Computed values

fluorinated (0001)-oriented alpha-phase Al2O3, fluorine areal density 10.2×10¹⁴ cm⁻², ligand transfer F* + AlCl(CH3)2 → Cl* + AlF(CH3)2, which hands Cl to a top Al atom (originally bonded to 2 O and 2 F; already with 1 Cl in place of as many F), in-plane supercell area: 1.37 nm2 | r2SCAN+rVV10 (remark: the starting surface has a lower form) | length of the new Cl-Al bond in the product 2.23 Å